Simulation summary

Co3Mn3Ni8O16 (space group C2/m), element: Co, temperature: 1500, vacancies: 0; PET-OMat, by classical dynamics; log10 D*(Co) at 1500 K (value or upper limit, perfect crystal, universal-potential MD): -6.14 cm²/s